Simulation summary

1-octanethiol adsorbed on amorphous SiO2 surface with an OH density of 4.1 nm⁻² (slab cell with a surface area of 2.90 nm²) was studied in r2SCAN+rVV10 (remark: one patch of a glass that a learned potential made; the slab has a lower form), where its nearest-neighbor distance from the molecule's S to surface H equals 2.22 angstrom and its adsorbate net charge from Bader analysis equals 0.09 e.